Calculated properties

PBE predicts that Al2Ga2O8Si (No. 12) has a minimum first-shell distance around Al of 1.872 Å and a longest Al–X distance (X = first-shell neighbor) of 2.014 Å.

PBEsol predicts that ordered In0.5Al0.5N (No. 8) has a minimum first-shell distance around Al of 1.869 Å and a longest Al–X distance (X = first-shell neighbor) of 1.965 Å.